[r2SCAN] praseodymium silicide (Pr3Si2) [P4/mbm, tetragonal]: V/N = 27.2 Å³ per atom
[r2SCAN] AtH2Na3 [I4/mmm, tetragonal]: occupation n_1s per H atom = 1.6, occupied H 1s band centre relative to the VBM = -0.87 eV, occupation n_6p per At atom = 5.7, occupied At 6p band centre relative to the VBM = -1.52 eV
[r2SCAN] lithium lanthanum oxide (LiLaO2) [P21/c, monoclinic]: stiffness coefficient c11 = 195 GPa, stiffness coefficient c12 = 88.3 GPa, stiffness coefficient c13 = 45.4 GPa, stiffness coefficient c22 = 234 GPa, stiffness coefficient c23 = 81.8 GPa, stiffness coefficient c33 = 148 GPa
[r2SCAN+rVV10] AuPSSe2Tl [C2/m, monoclinic]: m*h,b = 0.50 m_e, hole mass along an axis tilted 18° from [101] = 0.78 m_e, hole mass along an axis tilted 6° from [10−1] = 5.5 m_e